Calculated properties

At the r2SCAN molecular dynamics level, the recoil ejection of F from the surface of initially bare cubic TaN(100), then modified (added F: 1.3 per nm²) (kick along the outward normal to the F atom, which has 1 F-Ta bond to the surface and is outermost, 0.77 nm² cell at 0 K) (remark: not checked against measurements; the fragment may still share charge with the slab where its flight was stopped) shows an estimated residual outward kinetic energy of F after escape, for a recoil energy of 6.29 eV of 0.18 eV.